Simulation summary

Crystal	System	Functional	Remark	Isotropic ²⁹Si hyperfine coupling a [MHz]	Axial ²⁹Si hyperfine coupling b (A∥ = a + 2b) [MHz]
silicon	Sb_Si-Si_i complex, charge 0, spin 1/2, about Cs symmetry, nucleus: Si with 4 Si at 2.33 to 2.40 Å, 3.21 Å from the atom with the most spin, mean of 2 alike	r²SCAN on HSE06 geometries	the isotropic part lacks core polarization	-24.2	-1.15
4H-silicon carbide	F_C-F_i complex, 4H polytype, charge +1, spin 1/2, on the quasi-cubic site of C, about C1 symmetry, nucleus: Si with 1 F at 1.80 Å and 3 C at 1.83 to 1.85 Å, 3.63 Å from the atom with the most spin	DD-PBE0 on HSE06 geometries	probably depends on the cell's size; the isotropic part lacks core polarization	-33.7	-17.7